Calculated properties

In3AlP3Sb (space group Pmm2, no. 25), in the unit cell of In3AlAs3Sb / HSE (remark: without LO-TO splitting) / highest Γ-point phonon frequency 347 cm⁻¹
W4S7Se (space group Cm) / r²SCAN+D3(BJ) (remark: without LO-TO splitting) / highest Γ-point phonon frequency 440 cm⁻¹
La2PtGe3 (space group Imm2, no. 44), in the unit cell of La2PtSi3 / GGA-PBEsol (remark: without LO-TO splitting) / highest Γ-point phonon frequency 282 cm⁻¹
TiNb2Mn3 (space group P4/mmm, no. 123), uniaxial strain ε = -1% along [100] / r²SCAN (remark: without LO-TO splitting) / highest Γ-point phonon frequency 311 cm⁻¹
Sn3SSe2Te3 (space group P3m1, no. 156), in the unit cell of Pt3SSe2Te3 / r²SCAN+rVV10 (remark: without LO-TO splitting) / highest Γ-point phonon frequency 285 cm⁻¹
V2SiMoC4 (space group P3m1, no. 156) / PET-OMat-S (machine-learned potential) (remark: without LO-TO splitting) / highest Γ-point phonon frequency 742 cm⁻¹
InGaAl2Sb4 (space group P-4m2, no. 115), at 2 gigapascals / r²SCAN (remark: without LO-TO splitting) / highest Γ-point phonon frequency 341 cm⁻¹
alpha-BiFeO3, biaxially strained by -3% in the (0001) plane, cell otherwise fixed / r²SCAN (remark: without LO-TO splitting) / highest Γ-point phonon frequency 680 cm⁻¹; vs measured: unstrained BiFeO3 (rhombohedral R3c): highest zone-centre phonon 525 cm⁻¹ (bulk sample, E mode, Raman spectroscopy)
KNaYScSe4 (space group P2/m, no. 10) / GGA-PBEsol (remark: without LO-TO splitting) / highest Γ-point phonon frequency 248 cm⁻¹
Ti2TaNbCu8 (space group C2/m, no. 12) / PET-OMAD-S (machine-learned potential) (remark: without LO-TO splitting) / highest Γ-point phonon frequency 304 cm⁻¹
Y3GaO6 (space group Cmc21, no. 36), at 12 gigapascals / GGA-PBEsol (remark: without LO-TO splitting) / highest Γ-point phonon frequency 699 cm⁻¹
LaNb2Ru3 (space group P4/mmm, no. 123), +1.6% (100) biaxial strain / GGA-PBEsol (remark: without LO-TO splitting) / highest Γ-point phonon frequency 252 cm⁻¹